DFT results

## Si, pair made of lithium in an interstitial position and substitutional gold (Li_i–Au_Si), charge +1, spin 3/2, about C3v symmetry, nucleus: Au with 4 Si at 2.42 to 2.47 Å and 1 Li at 2.47 Å, part of the defect and with the most spin
r²SCAN on HSE06 geometries results
remark: transition-metal guests' couplings missed their lab check; the ground state is unsure; the orbital term is left out, and may be large
isotropic ¹⁹⁷Au hyperfine coupling a: -29.0 MHz
axial ¹⁹⁷Au hyperfine coupling b (A∥ = a + 2b): 0.24 MHz

## InP, substitutional gold impurity at the indium site (Au_In), charge +1, spin 3/2, about Td symmetry, nucleus: Au with 4 P at 2.45 to 2.46 Å, part of the defect and with the most spin
DD-PBE0 on HSE06 geometries results
remark: transition-metal guests' couplings missed their lab check; the ground state is unsure; the orbital term is left out, and may be large
isotropic ¹⁹⁷Au hyperfine coupling a: -43.5 MHz
axial ¹⁹⁷Au hyperfine coupling b (A∥ = a + 2b): 0.00 MHz